Simulation summary

formula & space group & case & method & remark & result & lab value \\
\hline
Sr$_2$MgAlIn$_2$ & Cm & - & HSEsol+SOC & - & near-Fermi-level density of states (DOS, window half-width ≈ 0.2 eV) 0.345 states/eV per atom & - \\
CuPbAsO$_4$ & P-1 & -1.5% (001) biaxial strain & hybrid DFT (HSE06) & - & theoretical min. direct gap 3.455 eV & - \\
ScPt2Ag & P4/mmm & - & DFT (r2SCAN) & doubtful & near-Fermi-level density of states (DOS, window half-width ≈ 0.2 eV) 0.298 states/eV per atom; average band velocity magnitude at E$_F$ 4.368 10⁵ m/s & - \\
B2 ZnY & Pm-3m & - & DFT (PBEsol) & - & theoretical bandgap energy 0.00 eV & band gap = 0 eV (a metal, no gap) \\